the reaction cyclo[C(CH2CH3)(SiCl2)CHCHCHCH]* → cyclo[C(CH2CH3)(SiCl)CHCHCHCH]* + Cl* on Ni/Si-terminated NiSi(010) (axes b < a < c) by RPBE//rev-vdW-DF2 (remark: the saddle has no imaginary mode on a rigid slab; may include a sideways shift of the top layer, which this method favours) → activation energy (Ea) relative to the adsorbed reactant state 0.45 eV